Simulation summary

[r2SCAN+rVV10] glassy SiO2, reaction Si-O + NH3 → Si-NH2 + H-O of one molecule with one Si-O bond, lowest located in a site search for this bond type (remark: barely checked against measurements; a learned potential made the glass; probably about 0.2 eV too low, to judge by coupled cluster on molecules): ETS (vs. free gas + empty glass) = 0.21 eV